## Ti3S3SeTe2 (space group P31m)
r2SCAN+D3(BJ) results
electronic density of states near the Fermi level (within about 0.2 eV): 0.327 states/eV per atom

## WNb2CN2 (space group Amm2)
SOGGA results
electronic density of states near the Fermi level (within about 0.2 eV): 0.181 states/eV per atom

## Ti5Nb (space group Cmmm)
HSE06 hybrid DFT results
electronic density of states near the Fermi level (within about 0.2 eV): 0.870 states/eV per atom

## Co2CsP2 (space group I4/mmm)
DFT-LDA results
electronic density of states near the Fermi level (within about 0.2 eV): 0.451 states/eV per atom

## Re3Se4Te2 (space group P-3m1)
r2SCAN meta-GGA results
electronic density of states near the Fermi level (within about 0.2 eV): 0.743 states/eV per atom

## ZnSc2In (space group Cmcm)
HSE06 hybrid DFT results
remark: doubtful: the cells may differ in a second way, such as a distortion that only some of them made, so their differences needn't come from the stated change
electronic density of states near the Fermi level (within about 0.2 eV): 0.528 states/eV per atom

## Mn3HfP2 (space group I4mm)
r2SCAN meta-GGA results
electronic density of states near the Fermi level (within about 0.2 eV): 0.514 states/eV per atom
spin polarization near E_F: 13.99 %
largest single-site spin moment (m_max): 3.648 μ_B

## Mo5IrAl2 (space group P-4m2)
r2SCAN-L results
electronic density of states near the Fermi level (within about 0.2 eV): 0.637 states/eV per atom